HSE06 gives Sr incorporated on the Ba sublattice in Ba2CuPd4Sn3 (P-4m2, #115) (substituted fraction x = 1/8) a substitutional energy of -0.04 eV.
r²SCAN predicts that K substituting for Sr (12-fold site) in Sr6ZnIn (C2/m) (1 in 24) has a substitutional energy of 0.41 eV.
r²SCAN predicts that Y substituting for Hf in HfNbTi3C5 (I4mm) (1 in 5) has a substitutional energy of 2.52 eV.
r²SCAN gives Cl incorporated on the O sublattice (4-fold site) in ordered Ba0.5Ca0.5RuO4 (P-1, #2) (substituted fraction x = 1/24) a substitutional energy of 0.68 eV.
r2SCAN+rVV10 predicts that Te incorporated on the S sublattice (site 1 of 3) in HfS4Se4Sn3 (P1, #1) (substituted fraction x = 1/12) (remark: doubtful: it includes the strain energy of another functional's geometry) has a substitutional energy of 1.07 eV.
HSE06 gives Ga substituting for Sn in Cd3SnSe4 (I-42m) (1 in 4) (remark: doubtful: it includes the strain energy of another functional's geometry) a substitutional energy of -0.19 eV.
PBEsol gives As incorporated on the Se sublattice in S2SeZn3 (P3m1, #156) (substituted fraction x = 1/4) a substitutional energy of 1.88 eV.
LDA gives Cs incorporated on the Ba sublattice (12-fold site) in Ba2O7Ta2 (Cmcm, #63) (substituted fraction x = 1/8) (remark: doubtful: it includes the strain energy of another functional's geometry) a substitutional energy of 5.56 eV.
PET-OMat-S (machine-learned potential) gives Ru substituting for Nb in Nb3S4 (P63/m) (1 in 12) a substitutional energy of 2.14 eV.
HSE06 predicts that Zn substituting for Mo in scheelite-type CaMoO4 (I41/a) (1 in 4) (remark: doubtful: it includes the strain energy of another functional's geometry) has a substitutional energy of 10.35 eV.
r²SCAN gives Ge incorporated on the Sn sublattice in NiSn2Y6 (P-62m, #189) (substituted fraction x = 1/6) a substitutional energy of 0.09 eV.
PET-OMat-S (machine-learned potential) predicts that Ga substituting for Pt in Pt2Cu3 (P42/m) (1 in 12) has a substitutional energy of -0.82 eV.
PBEsol predicts that Al incorporated on the Zn sublattice (next to 9 Ni and 3 Zn) in Ni3Zn4 (P63/m, #176) (substituted fraction x = 1/16) has a substitutional energy of -0.91 eV.
r²SCAN predicts that F substituting for C in HfNb2CN2 (I4mm) (1 in 5) (remark: doubtful) has a substitutional energy of -1.26 eV.
r2SCAN-L predicts that Ir incorporated on the Rh sublattice in NbRhZr2 (P4/mmm, #123) (substituted fraction x = 1/8) (remark: doubtful: it includes the strain energy of another functional's geometry) has a substitutional energy of -0.30 eV.
HSE06 predicts that Pb incorporated on the Al sublattice in AlNb2Ru4Ti (R-3m, #166) (substituted fraction x = 1/4) has a substitutional energy of 3.46 eV.
HSE06 gives Ag substituting for As in Cu3AsS4 (P-43m) (1 in 4) (remark: doubtful: it includes the strain energy of another functional's geometry) a substitutional energy of 2.10 eV.
MACE-MPA-0 (machine-learned potential) predicts that Zr incorporated on the Nb sublattice in Co8MoNb2Ta (P-4m2, #115) (substituted fraction x = 1/4) has a substitutional energy of -0.26 eV.
HSE06 gives Na incorporated on the Mg sublattice in wurtzite magnesium selenide (substituted fraction x = 1/18) a substitutional energy of 2.74 eV.
r²SCAN predicts that Sb incorporated on the Se sublattice (site 4 of 5) in HfPt3Se5Te3 (P3m1, #156) (substituted fraction x = 1/15) (remark: doubtful: it includes the strain energy of another functional's geometry) has a substitutional energy of 0.08 eV.
LAK predicts that Ge incorporated on the Al sublattice (site 3 of 3) in ordered Sc0.5Al0.5N (C2/m, #12) (substituted fraction x = 1/8) (remark: doubtful: it includes the strain energy of another functional's geometry) has a substitutional energy of 4.29 eV.
PET-MAD-S 1.6 (machine-learned potential) predicts that Li incorporated on the Mg sublattice in Ga3Mg3Pd2Rh (P-62m, #189) (substituted fraction x = 1/9) has a substitutional energy of 0.14 eV.
HSE06+D3(BJ) gives Se incorporated on the Cl sublattice in ClH2I3Y2 (P3m1, #156) (substituted fraction x = 1/4) (remark: doubtful: the cell isn't fully relaxed) a substitutional energy of 2.98 eV.
PBEsol gives Mg incorporated on the Zn sublattice (site 1 of 3) in ordered Cd0.25Zn0.75Se (Cm, #8) (substituted fraction x = 1/12) a substitutional energy of -1.05 eV.
PBEsol predicts that Al substituting for Sb in YGa2Sb (P4/mmm) (1 in 8) has a substitutional energy of 0.20 eV.
LDA gives Sn incorporated on the Ga sublattice in L12 Ga3Sc (substituted fraction x = 1/24) (remark: doubtful: it includes the strain energy of another functional's geometry) a substitutional energy of 0.66 eV.
HSE06 gives Bi incorporated on the Si sublattice in Pd5Si2Y2 (P4/mmm, #123) (substituted fraction x = 1/8) a substitutional energy of 1.84 eV.
N12 gives Ca substituting for Y in ThSi2-type YSi2 (I41/amd) (1 in 10) a substitutional energy of 1.12 eV.
PBEsol predicts that Zn substituting for Al in MnAl2Si (P63/mmc) (1 in 16) has a substitutional energy of 0.48 eV.
SG4 gives Ta incorporated on the Zr sublattice in CrB-type AlZr (substituted fraction x = 1/12) (remark: doubtful: it includes the strain energy of another functional's geometry) a substitutional energy of 0.64 eV.
r2SCAN+rVV10 predicts that Ag incorporated on the Ni sublattice (site 3 of 4) in MoNi9Ti2 (P4/mmm, #123) (substituted fraction x = 1/36) has a substitutional energy of 1.53 eV.
r²SCAN gives As incorporated on the Pd sublattice in pyrite-type palladium pernitride (Pa-3, #205) (substituted fraction x = 1/16) (remark: doubtful) a substitutional energy of 2.26 eV.